Calculated properties

* gaseous RuH2(PF3)3⁺, doublet, rearranged, cation of: dihydridotris(trifluorophosphine)ruthenium: ωB97X-D3(BJ) minimum Ru-H distance 1.827 angstrom, minimum Ru-P distance 2.222 angstrom